DFT results

According to PBEsol on HSE06 geometries, V(O)–V(O) in ZrSiO4 (I4_1/amd) (charge -1, spin 1/2, about C2 symmetry, nucleus: O with 1 Si at 1.63 Å and 2 Zr at 2.14 to 2.27 Å, 4.03 Å from the atom with the most spin, mean of 2 alike) (remark: this charge is never the stable one; the sign means little, as η is near 1) has a ¹⁷O quadrupolar coupling constant C_Q of -2.41 MHz.